With rigid-ion Morse (force field), we obtain for ilmenite-type ZnGeO3 (R-3) (+2.4% biaxial strain in the (0001) plane) an energy relative to the unstrained cell of 16.32 meV/atom and a mean in-plane stress, positive in tension of 10.80 GPa.
With DFT-LDA, we obtain for Ta10CoIr (C2/m) a net moment of 0.04 μB/atom.
Calculations on In4NP2As (#6) with GFN1-xTB (tight binding) yield a volume of 24.3 Å³/atom.
With B3LYP, we obtain for Cu2ZnTiS2Se2 (#42) a computed band gap of 1.67 eV.
Calculations on FrRbCuAgTe2 (#12) with SCAN+rVV10 yield a mean electron mass of 0.08 m_e.
With GGA-PBEsol, we obtain for HfRh (#221) a density of states within about 0.2 eV of the Fermi level of 0.888 states/eV per atom and a mean Fermi velocity of 5.702 10⁵ m/s.
With GGA-PBEsol, we obtain for CsZn4P2As (#123) (remark: without LO-TO splitting) a top optical phonon of 311 cm-1.
With GGA-PBEsol, we obtain for Ag2HgGeS4 (#82) a computed band gap of 0.34 eV.
Calculations on BeZnTe2 (#115) with r²SCAN yield a mean lattice thermal conductivity at 300 K of 21.26 W/(m K), a lattice thermal conductivity across the c axis at 300 K of 22.40 W/(m K), a lattice thermal conductivity along the c axis at 300 K of 19.00 W/(m K) and a mean lattice thermal conductivity at 300 K with a single isotope of each element of 23.39 W/(m K).
With r²SCAN, we obtain for lithium metaaluminate (#122) a computed band gap of 5.91 eV.
Calculations on Sb2B3P4As (#160) with HSE yield an energy of formation of 0.11 eV/atom.
Calculations on SrMg4 (#87) with GGA-PBEsol yield a lowest optical phonon at the zone centre (negative if imaginary) of 64.45 cm⁻¹.